Simulation summary

Formula, Symmetry, Case, Functional, Remark, Result
cubic BaY2O4, Fd-3m, -, r2SCAN meta-GGA, -, lattice constant a 9.956 Å
hexagonal V4AuCuC2, P-6m2, "Ni_Cu defect, 1 out of 4", HSE06 hybrid DFT, -, substitution energy -0.26 eV
Ga2NAs, Pmc21, "neutral Ga vacancy (site 1 of 2), 32-atom cell", HSE06 hybrid DFT, -, DOS within ~0.4 eV of E_F 0.092 states/eV per atom
(0001)-oriented hexagonal Ca3Mg4 surface, P6_3/m, 5.4 Å thin film, DFT (PBEsol), doubtful, DOS within ~0.2 eV of E_F 1.317 states/eV per atom
(100)-oriented tetragonal Rb4IrO4 surface, I4/m, 4.1 Å thin film, r2SCAN meta-GGA, not the ground state, highest spin magnetic moment among all atomic sites 1.331 μ_B
(11-20)-oriented rhombohedral Ba2Pt6GeAs surface, R-3m, 13.4 Å thin film, r2SCAN meta-GGA, -, avg. NN distance r_NN 2.602 Å; distance between the top and bottom atomic planes of the slab 12.41 Å; minimum nearest-neighbour distance 2.428 Å
monoclinic HfZrNb2Se6Te2, Pm, -, DFT (PBEsol), -, DOS within ~0.4 eV of E_F 0.509 states/eV per atom
orthorhombic Ta3Nb5P8, Amm2, "W_Nb defect (site 3 of 4), 1 out of 10", HSE06 hybrid DFT, doubtful: the cell isn't fully relaxed, computed E_gap (HOMO-LUMO) 0.000 eV
Ti2Sb2TeSe, Imm2, -, r2SCAN meta-GGA, -, mass density 6.762 g/cm³; avg. NN distance r_NN 2.736 Å; average distance from Te to its 4 nearest neighbors 2.876 Å; average distance from Se to its 4 nearest neighbors 2.844 Å
monoclinic Mn6Fe6Co2Ni, Cm, -, RPA@r²SCAN, doubtful: it includes the strain energy of another functional's geometry, "E_mix (ref. Mn2Fe2Ni and Mn2Fe2Co, both R3m) 7.261 meV atom⁻¹"
In3Ga2P5, I-4m2, "(100) surface, 6.0 Å film", sX-LDA, -, conduction band minimum below the vacuum level 4.82 eV
Hf3TiS8, R-3m, "sheet, 2 layers", HSEsol+SOC, -, conduction band minimum below the vacuum level 5.40 eV